According to r²SCAN, substitutional Ir on the Zr site in cubic barium zirconium oxide in Pm-3m, #221 (1-in-8 replacement) has a ΔE_sub of 9.05 eV.
According to PET-OMat-S (machine-learned potential), substitutional As on the Sn site (site 2 of 2) in ordered Sn₀.₂₅Si₀.₇₅ in P-4m2, #115 (1-in-6 replacement) has a ΔE_sub of -0.02 eV.
At the GGA-PBEsol level, substitutional Au on the Pt site in As4 Ba3 Pt1 in C2/m, #12 (1-in-5 replacement) (remark: doubtful) shows a ΔE_sub of 0.81 eV.
According to mBEEF, substitutional Cu on the Ru site in In1 Nb6 Ru1 in Pm-3, #200 (1-in-4 replacement) (remark: doubtful: it includes the strain energy of another functional's geometry) has a ΔE_sub of 1.56 eV.
At the r2SCAN+rVV10 level, substitutional Cu on the S site (site 1 of 3) in hafnium trisulphide (HfS₃) in P2₁/m, #11 (1-in-24 replacement) (remark: doubtful: it includes the strain energy of another functional's geometry) shows a ΔE_sub of 1.18 eV.
According to DFT-LDA, substitutional Al on the Sn site in Ge6 Se3 Sn1 Te4 in Cm, #8 (1-in-4 replacement) (remark: doubtful: it includes the strain energy of another functional's geometry) has a ΔE_sub of 0.18 eV.
At the GGA-PBEsol level, substitutional S on the As site in As1 Cd1 Ge1 P1 Sn1 in P1, #1 (1-in-7 replacement) shows a ΔE_sub of -0.51 eV.
At the SOGGA level, substitutional Ca on the Sc site in Ir1 O6 Sc3 in R-3, #148 (1-in-12 replacement) (remark: doubtful: it includes the strain energy of another functional's geometry) shows a ΔE_sub of 2.09 eV.
According to optB88-vdW, substitutional Lu on the Sn site in Ir1 Sn1 in P-3m1, #164 (1-in-18 replacement) (remark: doubtful: it includes the strain energy of another functional's geometry) has a ΔE_sub of -1.45 eV.
At the PET-MAD-S 1.6 (machine-learned potential) level, substitutional In on the Ge site in ordered Sn₀.₁₂₅Ge₀.₁₂₅Si₀.₇₅ in Pmm2, #25 (1-in-4 replacement) shows a ΔE_sub of 0.88 eV.
At the r²SCAN level, substitutional Zr on the Cu site in 3R-copper indium oxide (1-in-13 replacement) shows a ΔE_sub of -0.72 eV.
According to PET-OMat-S (machine-learned potential), substitutional Nb on the Al site in FeSi-type PdAl (1-in-16 replacement) has a ΔE_sub of 2.07 eV.